tetragonal ordered Cs0.5Rb0.5NaS (P4mm) | PET-MAD-S 1.6 (machine-learned potential) | B_0 23 GPa
cubic TaPtGa (F-43m) | r²SCAN | B_0 194 GPa
rhombohedral Ti3Mo3IrCu (R3) | GGA-PBEsol | B_0 217 GPa
Li2AcBS4 (I-42m) | GGA-PBEsol | B_0 68 GPa
VRuF6 (R-3) | PET-OMat-S (machine-learned potential) | B_0 31 GPa
orthorhombic TiMoCSi (Pmm2) | PET-MAD-S 1.6 (machine-learned potential) | B_0 183 GPa
tetragonal ZnTl2Se4 (I-42m) | GGA-PBEsol | B_0 30 GPa
MoRh2Cu (I4/mmm) | MACE-MPA-0 (machine-learned potential) | B_0 242 GPa
hexagonal zinc monoselenide, external pressure of 4 GPa | PET-OMAD-S (machine-learned potential) | B_0 79 GPa; vs measured: ZnSe (F-43m) at ambient pressure: bulk modulus = 61.8 GPa
trigonal SrLaAg2Sn2 (P-3m1) | GGA-PBEsol | B_0 51 GPa
tetragonal Mo2RuIr5Al4 (I4/mmm) | PET-OMAD-S (machine-learned potential) | B_0 255 GPa
monoclinic BeCdZn2Se4 (Cm) | GGA-PBEsol | B_0 63 GPa
trigonal Sn2GeSSe5 (P3m1) | rVV10 | B_0 36 GPa
CoPtGe2Si2 (R-3m) | PET-OMat-S (machine-learned potential) | B_0 128 GPa
cubic TiFe2Pb (Fm-3m) | BEEF-vdW | B_0 164 GPa
rhombohedral Pd3SeS5 (R3) | rVV10 | B_0 59 GPa
Ba3PtAu2As3 (R32) | PET-MAD-S 1.6 (machine-learned potential) | B_0 56 GPa
hexagonal TaAl (P6_3/mmc) | GGA-PBEsol | B_0 165 GPa
rhombohedral zinc metagermanate (R-3c) | GGA-PBEsol | B_0 122 GPa
hexagonal SrAg2Al3 (P6/mmm) | PET-OMAD-S (machine-learned potential) | B_0 72 GPa
MgCd3SeTe3 (Amm2) | r²SCAN | B_0 42 GPa
tetragonal Rb2HCl (P4/mmm) | GGA-PBEsol | B_0 15 GPa
Ca2HgO3 (R-3m) | GGA-PBEsol | B_0 90 GPa
hexagonal MoCu2 (P6/mmm) | GGA-PBEsol | B_0 212 GPa
trigonal HfVSe2Te2 (P-3m1) | rVV10 | B_0 38 GPa
tetragonal ZrTiAg (P4/mmm) | GGA-PBEsol | B_0 117 GPa
monoclinic ordered Sn0.25Si0.75O2 (P2/m) | r²SCAN | B_0 283 GPa
rhombohedral YZrP2 (R-3m) | PET-MAD-S 1.6 (machine-learned potential) | B_0 101 GPa
monoclinic Sr6S5Se (C2/m) | GGA-PBEsol | B_0 52 GPa
InGaTlSb3 (Cc) | GGA-PBEsol | B_0 43 GPa
In3BiO7 (Cmcm) | SevenNet-0 (machine-learned potential) | B_0 152 GPa
Zn6HfO8 (Fm-3m) | SevenNet-l3i5 (machine-learned potential) | B_0 139 GPa